Computed values

Crystal; Symmetry; Method; Result
ScMgMn2Ni8; #115; r²SCAN; "maximum local moment m_max 4.02 μ_B; volume magnetization μ0M 0.93 T; magnitude of the spin polarisation of the Fermi-level density of states 64 %; energy advantage of parallel spin alignment over the best alternative arrangement 14 meV per magnetic atom"
Ba3V4O12; Cmm2; r2SCAN+U; magnetic moment per atom 0.0 μB/atom
Lu2Ag2CdS5; C2/m; r²SCAN; "shear modulus G 30 GPa; elastic modulus 78 GPa"
RbBi3O4Cl2; #38; G0W0 with spin-orbit coupling; calculated band gap 3.7 eV